Within PBE+D3, LuF3 in P-3m1 is found to have a calculated direct gap E$_g$,dir of 7.011 eV. Within r²SCAN+D3(BJ)-ATM, Br2 Nb1 Se2 in C2/m, no. 12 (+2.4% biaxial strain in the (001) plane) is found to have a calculated direct gap E$_g$,dir of 0.943 eV. Ge1 S1 Sn1 Te1 in R3m, no. 160 (+3.38% shear strain between [1-100] and [0001]) was studied in r²SCAN+rVV10, where its calculated direct gap E$_g$,dir equals 0.346 eV. Within HSEsol, Hf2S3Se in P3m1 is found to have a calculated direct gap E$_g$,dir of 2.120 eV.